When scandium at the zirconium position paired with a hydrogen interstitial defect in monoclinic ZrO2 (minimum-energy configuration at every charge state) is calculated with r2SCAN meta-GGA (remark: the pair may not be bound; not checked against measurements), the (0/2−) defect level above the top of the valence band is 3.50 eV, the pressure coefficient of the (0/-2) charge transition level with respect to the valence band edge is 22 meV/GPa and the pressure coefficient of EC − ε(0/-2) is -21 meV/GPa.
When phosphorus at the silicon position paired with a vacancy on the silicon sublattice in 3C-SiC (space group F-43m) (minimum-energy configuration at every charge state) is calculated with DD-r2SCAN (remark: the spin is unsure; not checked against measurements), the (0/1−) defect level above the top of the valence band is 2.12 eV, the pressure coefficient of the (0/-1) charge transition level with respect to the valence band edge is 1 meV/GPa and the pressure coefficient of EC − ε(0/-1) is -3 meV/GPa.
When ruthenium at the cerium position in ceria (CeO2) is calculated with HSE06 hybrid DFT (remark: less sure for a partly filled d or f shell; r2SCAN misplaces the host's 4f levels; the host's gap may be too narrow), the (3+/2+) defect level above the top of the valence band is 0.85 eV, the (3+/2+) defect level below the bottom of the conduction band is 2.78 eV, the (2+/1+) defect level above the top of the valence band is 2.05 eV, the (2+/1+) defect level below the bottom of the conduction band is 1.58 eV, the (1+/1−) defect level above the top of the valence band is 2.31 eV and the (1+/1−) defect level below the bottom of the conduction band is 1.32 eV.
We ran HSE06 hybrid DFT on a vacancy of O in α-SnO (space group P4/nmm) (net spin 0 μB at charge +2 and 1 μB at charge +1) (remark: one charge is never the lowest (negative U)) and found that its (2+/1+) defect level above the top of the valence band is 0.36 eV and its (2+/1+) defect level below the bottom of the conduction band is 0.30 eV.
When Br on O's site in alpha-quartz GeO2 (space group P3121) is calculated with r2SCAN with HSE06 band edges (remark: an unsure finite-size correction; the carriers may be the host's own; a charge may not be stable; the host's gap may be too narrow; this method missed its lab check), the (3+/1+) defect level above the top of the valence band is 0.69 eV and the (3+/1+) defect level below the bottom of the conduction band is 4.80 eV.
When aluminum at the gallium position paired with a vacancy on the gallium sublattice in gallium nitride (GaN) (μ_tot(q = -1) = 2 μB, μ_tot(q = -2) = 1 μB) is calculated with HSE06 hybrid DFT, the (1−/2−) defect level above the top of the valence band is 1.80 eV and the (1−/2−) defect level below the bottom of the conduction band is 1.41 eV.
When niobium at the bismuth position in tellurobismuthite (Bi2Te3) is calculated with r2SCAN+rVV10 with HSE06 band edges (remark: spin-orbit coupling matters here, and is left out; less sure for a partly filled d or f shell; a charge may not be stable; this method missed its lab check), the (2+/1+) defect level above the top of the valence band is 0.35 eV, the (2+/1+) defect level below the bottom of the conduction band is 0.50 eV, the (1+/0) defect level above the top of the valence band is 0.48 eV, the (1+/0) defect level below the bottom of the conduction band is 0.36 eV, the (0/1−) defect level above the top of the valence band is 0.79 eV and the (0/1−) defect level below the bottom of the conduction band is 0.06 eV.
When aluminum at the zinc position paired with aluminum at the zinc position in zincblende ZnS (minimum-energy configuration at every charge state) is calculated with DD-r2SCAN (remark: the pair may not be bound; not checked against measurements), the (2+/0) defect level above the top of the valence band is 3.30 eV, the pressure coefficient of the (+2/0) charge transition level with respect to the valence band edge is -19 meV/GPa and the pressure coefficient of EC − ε(+2/0) is 80 meV/GPa.
When a tantalum interstitial defect in C1 N4 Si2 (space group Aea2) is calculated with DD-RSH-CAM (remark: a lower state may be missing; spin-orbit coupling matters here, and is left out; less sure for a partly filled d or f shell; the carriers may be the host's own; a charge may not be stable; this method missed its lab check), the (1−/3−) defect level above the top of the valence band is 6.45 eV and the (1−/3−) defect level below the bottom of the conduction band is 1.01 eV.
When gallium on the zinc site paired with a vacancy on the zinc sublattice in indium gallium zinc oxide (InGaZnO4) (space group P2/m) (ordered cation arrangement, net magnetization 1 μB (q = +2), 0 μB (q = +1)) is calculated with DD-r2SCAN (remark: one charge is never the lowest (negative U)), the (2+/1+) defect level above the top of the valence band is 1.61 eV and the (2+/1+) defect level below the bottom of the conduction band is 2.47 eV.
We ran HISS on titanium at the indium position paired with a vacancy on the oxygen sublattice in bixbyite In2O3 (at the In site with 6 O neighbors (average distance 2.19 Å), spin moment 1 μB in the +2 charge state and 0 μB in the +1 charge state, with the +1 charge state in a metastable structure) (remark: a lower state was found; one charge is never the lowest (negative U); the pair isn't bound at some charges; this method missed its lab check) and found that its (2+/1+) defect level above the top of the valence band is 3.18 eV and its (2+/1+) defect level below the bottom of the conduction band is 0.36 eV.
We ran DD-PBE0 on r2SCAN geometries on an extra La atom in amorphous Al3O3N (mean over cells' lowest sites) (remark: not checked against measurements; a learned potential made the glass) and found that its (3+/1+) defect level above the top of the valence band is 3.99 eV.